| Compound | Symmetry | System | Method | Remark | Result |
|---|---|---|---|---|---|
| amorphous InGaZnO4 of low density (5.24 g/cm³) | - | O atom (bonded to 1 In and 2 Zn; 3.56 Å from the defect) at interstitial H (charge -1; as a hydroxyl; nearest metals Ga at 2.5 Å, Ga at 2.7 Å, In at 2.7 Å, Ga at 3.3 Å and Zn at 3.3 Å) | r²SCAN | not checked against measurements; a learned potential made the glass; metals trap two of the electrons, and in HSE06 such forms are almost never as stable as charge +1; includes a lasting rearrangement of the glass; without the cell's charged background, about 0.2 eV higher per unit of positive charge; with the core hole its sign may differ | initial-state O 1s binding-energy shift (relative to its element's mean in the defect-free film) -0.41 eV; initial-state O 1s binding-energy shift (relative to the same atom without the defect) -0.11 eV |
| amorphous multicomponent oxide with In, Ga and Zn cations in a mole ratio of 1:3:2 | - | O atom (bonded to 1 In and 3 Zn; 2.62 Å from the defect) at an O vacancy holding two H (charge +2; as one H on metal and a hydroxyl; the missing O was bonded to 1 Ga and 3 Zn; nearest metals Ga at 1.7 Å, Zn at 2.1 Å, Zn at 2.2 Å, Zn at 2.7 Å and Ga at 3.0 Å) | HSE06 on r2SCAN geometries | such values missed their lab check; a learned potential made the glass; includes a lasting rearrangement of the glass | quadrupole coupling C_Q of ¹⁷O -2.48 MHz |
| the reaction BH2OH* → BH2* + OH* on Mo(111) | - | - | r2SCAN+rVV10//rev-vdW-DF2 | the same calculation in rev-vdW-DF2 missed its lab check | activation barrier from the adsorbed reactant 0.36 eV; energy of the transition state relative to the gas-phase reactant -1.83 eV |
| MoC | P-6m2 | Al migration by the vacancy mechanism, on Mo's site, paired with a vacancy of Mo | r²SCAN | - | Bader charge of Al (at the transition state) 2.38 e; magnetic moment of Al (at the transition state) 0.0 μB; relaxation volume (at the transition state) 0.3 Å³; shortest Al-C distance (at the transition state) 2.19 Å; shortest Al-Mo distance (at the transition state) 2.80 Å |
| wurtzite zinc monoxide | - | Ni replacing Zn, charge state +1, 3 unpaired electrons, free-carrier scattering neglected, defect concentration 1 × 10²⁰ cm⁻³ | HSE06 (partly with r2SCAN force constants) + T-matrix and Boltzmann transport | the same calculation in r2SCAN missed its lab check on dopants that give free carriers; leaves out scattering by the defect's spin or reorientation | mean phonon-defect scattering rate from the mass change alone (1.5 THz) 0.0089 ns⁻¹; mean phonon-defect scattering rate from the mass change alone (2 THz) 0.031 ns⁻¹; mean phonon-defect scattering rate from the mass change alone (3 THz) 0.40 ns⁻¹; mean phonon-defect scattering rate from the mass change alone (4 THz) 0.88 ns⁻¹ |
| the gas-phase dissociative ionization e⁻ + ZrMe → Zr + CH3⁺ + 2 e⁻ | - | - | B2GP-PLYP-D3(BJ)//ωB97X-D3(BJ) | not checked against measurements; a ground state's spin is unsure; spin-contaminated; an atom's spin-orbit lowering may be too small | thermochemical threshold energy at 0 K 12.27 eV |
| hydroxylated (101) face of α-cristobalite (SiO2) bearing 4.9 Q³ silanols per nm² | - | etch step (*CH2)SiF2(CH3) + HF(g) + NH3(g) → *CH3 + NH3(g) + SiF3(CH3)(g) (HF breaking the last Si-C back bond, with NH3 as the proton's relay), in-plane cell area of 1.63 nm² | HSE06-D3(BJ)//r2SCAN+rVV10 | r2SCAN+rVV10 missed its lab check on barriers; a higher saddle may lie on the way; the saddle covers only a later part of the step | transition-state energy (relative to the separated reactants) 0.14 eV |
| dysprosium-doped HfO2 in the polar Pca2_1 phase, Dy on 6.25% of cation sites with compensating V_O on 1.56% of O sites | - | zero external stress, one special quasi-random Hf30Dy2O63 cell, domain-wall-free switching with interchange of the spacer and polar layers | HSE06 on r2SCAN+rVV10 geometries | not checked against measurements; may be too low, as this method's own top may lie elsewhere; another path to the same state is lower | switching barrier 52.1 meV per formula unit |
| bare Si0.5Ge0.5(100), with buckled dimers (p(2×2)) versus amorphous SiO2 with 4.1 OH per nm² | - | initial uptake of SiH4 with no inhibitor, precursor at 10 Pa | transition-state theory on rev-vdW-DF2//r2SCAN+rVV10 (no better than guessing on published processes) | this method missed its lab check on sticking probabilities; first steps on ideal surfaces, not a film's selectivity; one patch of a glass that a learned potential made; the slab has a lower form; this approach missed its lab check on selectivity | log10 of the uptake rate on bare SiGe over that on SiO2 (400 °C) 7.3 |
| NH3 adsorbed on the clean Si-Co-Si-terminated CoSi2(111) surface | - | molecularly adsorbed at 0.91 per nm² | r2SCAN+rVV10 | - | shortest bond from adsorbate N to surface Si 1.95 Å; largest change in N-H bond length on adsorption 0.007 Å |
| ordered Hf0.5Zr0.5O2 | Pc | complex formed by an O monovacancy and Ga replacing Hf, ordered alloy, ground-state structure in each charge state | HSE | the supercell may bias an open shell's anisotropy; not checked against measurements | change in formation energy at a hydrostatic volume change of -1.5% (charge +2, Fermi level at the valence band top) -62 meV; change in formation energy at a hydrostatic volume change of +1.5% (charge +2, Fermi level at the valence band top) 31 meV; change in formation energy at -2% biaxial strain in the (001) plane (charge +2, Fermi level at the valence band top) -249 meV; change in formation energy at +2% biaxial strain in the (001) plane (charge +2, Fermi level at the valence band top) 67 meV; change in formation energy at -1% strain under uniaxial stress along [100] (charge +2, Fermi level at the valence band top) -4 meV; change in formation energy at +1% strain under uniaxial stress along [100] (charge +2, Fermi level at the valence band top) -13 meV |
| dissociative ionization of gaseous InCl(PH3) into In(PH3) + Cl⁺ + 2 e⁻ by electron impact | - | - | ωB97M-V//ωB97X-D3(BJ) | not checked against measurements | thermochemical threshold energy at 0 K 17.53 eV |
| interstitial O at the coincidence interface of B20 CoSi(001) with Ti-terminated TiN(111) | - | energetically preferred interstitial site, solute coverage of one atom per 1.15 nm², surface unit cells matched 6:15, relative rotation 0°, 1.5% and -2.4% strain on TiN | r²SCAN | not checked against measurements; an idealized interface, with no sites tried inside the TiN; may not be fully relaxed; the host has moments that may be an artifact; the interface was relaxed in a higher electronic state | segregation energy from an interstitial site in bulk CoSi (negative if bound) -4.00 eV |
| pristine (001) facet of C54-type TiSi2 | - | surface Ti atom (bonded to H and 8 Si; level with the adsorbate-free surface's top heavy atom) beside reacted SiHMe3 (split into C3H9Si (on Si and Ti) and H (on Si and Ti)), 0.64 nm⁻² coverage | PBEsol ΔSCF on r2SCAN+rVV10 geometries | its lab check passed, but had no case like this; the thin slab distorts; the surface is metastable, as it has a lower form; its calibration, in a metal, may not carry over; other products may be lower | core-level Ti 2p3/2 binding energy (from the Fermi level, calibrated to one measured line) 453.81 eV |
| Si3≡C• dangling bond near the Al2O3/4H-SiC(0001) interface | - | 1.0 Å into the 4H-SiC from interface 2, the C face, (000-1), of 4H-SiC against Al2O3, total charge +1, reaction: among the atoms of C-H + H on an anion, a step that breaks C-H, O-Al and O-H and forms C-H, O-H and Al-O | r²SCAN | one path at one site in one model; not checked against measurements | energy of the initial state relative to the neutral dangling bond alone, H2 in the gas and a hole at the valence edge of 4H-SiC -2.30 eV; energy of the final state relative to the neutral dangling bond alone, H2 in the gas and a hole at the valence edge of 4H-SiC -1.81 eV |
| gas-phase reaction Mg(nacnac)2 → Mg(nacnac) + nacnac | - | nacnac: N,N'-dimethyl-2,4-pentanediiminato | PBE0-D3(BJ) | not checked against measurements | bond dissociation enthalpy at 298 K 447.9 kJ/mol; reaction entropy at 298 K and 1 bar 219 J/(mol K) |
| N vacancy near the interface of pseudomorphic Al0.25Ga0.75N on GaN(0001) | - | GaN side of interface 1, the Ga-face (0001) of GaN facing Al0.25Ga0.75N, 1.6 Å in, 4 Ga neighbours | TASK | one site in one model; one charge is only metastable; the same calculation in HSE06 missed its lab check | transition level above valence band of GaN (+3/+1) -0.05 eV; transition level above valence band of GaN (+2/+1) -0.13 eV |
| the reaction CH2N(CH)CHC* → CH2N(C)CHC* + H* on Ni-terminated δ-Ni2Si(100) (axes b < a < c) | - | - | optB88-vdW//rev-vdW-DF2 | not checked against measurements | reaction energy (each species adsorbed separately) 0.46 eV |
| Si substituting for Rh at the Σ5 (310)[001] symmetric tilt grain boundary in RhAl with the CsCl structure | - | area per solute atom of 0.84 nm² | RPBE | not checked against measurements | Rice-Wang change in the work of separation per solute atom (negative if embrittling) (solute at its most stable site on either fracture surface) -0.78 eV |
| reactant complex of the gas-phase oxygen transfer Ru(tmm)(CO)2 + N2O → RuO(tmm)(CO)2 + N2 | - | singlet; tmm: trimethylenemethane | r2SCAN-D4//ωB97X-D3(BJ) | not checked against measurements | enthalpy at 298 K relative to the separated reactants -79.7 kJ/mol |
| clean TiC(100) surface | - | MoO2Cl2 adsorbed, supercell area of 1.21 nm² | r2SCAN+rVV10 | not checked against measurements | molecular adsorption energy (negative if bound) -3.62 eV |
| Er-doped m-Hf0.5Zr0.5O2 (P21/c), 6.25 cat% Er, with 1.56% compensating O vacancies | - | relaxed lattice parameters and positions (zero stress), one Hf15Zr15Er2O63 SQS, no configurational averaging | GGA-PBEsol | - | mean static permittivity (at fixed strain) 19.0; lowest principal static permittivity (at fixed strain) 16.0; middle principal static permittivity (at fixed strain) 19.6; highest principal static permittivity (at fixed strain) 21.3 |
| Nd-substituted wurtzite AlN (25% cation-site substitution) | - | zero pressure, single Al36Nd12N48 SQS realization, lowest switching path found with all atoms free to move independently, 48 f.u. | GGA-PBEsol | not checked against measurements | switching barrier 55.0 meV per formula unit |
| titanium monoaluminide (TiAl) | P4/mmm | freestanding 0.46 nm thick membrane with (111) surface orientation, made, 2 atomic monolayers, 4-atom cell indexing | RPBE on rescaled r2SCAN geometries | not checked against measurements | excess energy over the bulk crystal (0 K) 0.684 eV/atom; excess energy per nominal surface area (0 K) 1.54 J/m² |
| InGaZnO4 (R3m) with W on 25% of the In sites (3.1×10²¹ cm⁻³) | - | crystal with Ga and Zn in separate layers, periodic array of neutral dopants, at the undoped r2SCAN lattice, no spin-orbit coupling | LAK on r2SCAN geometries | not checked against measurements; dopant states pin the Fermi level, so the carrier count is an estimate | mean energy of the majority-spin W d level in the conduction band (above the valence band edge) 2.58 eV; bottom of the majority-spin W d level in the conduction band (above the valence band edge) 2.01 eV; top of the majority-spin W d level in the conduction band (above the valence band edge) 2.83 eV; filling of the majority-spin W d level in the conduction band 95 %; share on W of the majority-spin W d level in the conduction band 77 % |
| bare Al(111) | - | Hf atom (in C6H18HfN3; bonded to 3 N, and to 3 Al of the surface) of the adsorbed product of the step Hf(NMe2)4 → Hf(NMe2)3* + NMe2*, coverage 0.91 per nm² | r2SCAN ΔSCF on r2SCAN+rVV10 geometries | its lab check passed, but had no case like this; its calibration, in a metal, may not carry over; the product may have lower forms; less sure for a transition metal in a compound | core-level Hf 4f7/2 binding energy (from the Fermi level, calibrated to one measured line) 15.35 eV |
| gas-phase dissociative ionization e⁻ + TeEtF → TeF⁺ + C2H5 + 2 e⁻ | - | - | PBE0-D3(BJ)//ωB97X-D3(BJ) | not checked against measurements | thermochemical threshold energy at 0 K 11.36 eV |
| gas-phase dissociation TiCl2(NEtMe) → TiCl2 + NEtMe | - | - | B2GP-PLYP-D3(BJ)//ωB97X-D3(BJ) | not checked against measurements | bond dissociation energy at 0 K 3.51 eV |
| F⁻ attack on a Si(NH2)3-N(CH3)SiH3 cluster representing SiCN with Si–N bond rupture in aqueous medium | - | 3 additional explicit water molecules, 1 M etchant, associative mechanism | ωB97M-V/C-PCM//B3LYP-D4 | this method missed its lab check | Gibbs energy of the product complex relative to the separated reactants (25 °C) 16.4 kJ/mol |
| amorphous gallium-zinc oxide (1:5 Ga:Zn) | - | H on metal at an O vacancy holding two H (charge 0) | LAK on r2SCAN geometries | such values missed their lab check, which had only other elements; a learned potential made the glass; some sites include a lasting rearrangement of the glass | size of the quadrupole coupling C_Q of ²H (mean over 4 sites) 0.077 MHz; size of the quadrupole coupling C_Q of ²H (lowest of 4 sites) 0.060 MHz; size of the quadrupole coupling C_Q of ²H (highest of 4 sites) 0.094 MHz; scatter (1σ) of the size of the quadrupole coupling C_Q of ²H (over 4 sites) 0.017 MHz |
| dissociation step *CHOH → *CH + *OH on the (110) facet of IrAl terminated by both Al and Ir | - | - | harmonic transition-state theory on RPBE//rev-vdW-DF2 | - | log10 of the forward rate constant in s⁻¹ (200 °C) 7.2; log10 of the forward rate constant in s⁻¹ (300 °C) 8.2; log10 of the forward rate constant in s⁻¹ (400 °C) 8.9; log10 of the backward rate constant in s⁻¹ (300 °C, per site at unit coverages) 7.9 |
| the gas-phase ion-pair formation e⁻ + SnF4(PH3) → SnF4⁻ + PH3⁺ + e⁻ | - | - | ωB97M-V//ωB97X-D3(BJ) | not checked against measurements | thermochemical threshold energy at 0 K 7.90 eV |